formula, space group, case, functional, "calculated direct gap Eg,dir [eV]"
Pt1 S4 Zr1, "P2/m, no. 10", "+3% strain along the [010] axis, no transverse cell relaxation", HSE03, 1.579